crystal, space group, case, functional, result
Ta3Pd7Au2, I4/mmm, 197Au Mössbauer spectrum, r²SCAN, Au Mössbauer ΔE_Q -0.55 mm/s; V_zz(Au) -5.20 ×10²¹ V/m²; EFG asymmetry (Au) 0.00
WSc6O12, R-3, "V_W center, optimal growth conditions for forming the defect", r²SCAN with HSE06 band edges, defect formation energy at the valence band maximum (q = +4) 2.14 eV; defect formation energy at the valence band maximum (q = +3) 3.47 eV; defect formation energy at the valence band maximum (q = +1) 6.95 eV; defect formation energy at the valence band maximum (q = 0) 8.69 eV; defect formation energy at the valence band maximum (q = -1) 10.33 eV; defect formation energy at the valence band maximum (q = -2) 12.37 eV
Au2PtY8, C2/m, -, r²SCAN, total magnetic moment per atom 0.00 μ_B/atom
In2Ca4N, I41/amd, -, HSE06+SOC, "S_c (undoped, 300 K) 4 uV/K; S_c (undoped, 600 K) 10 uV/K"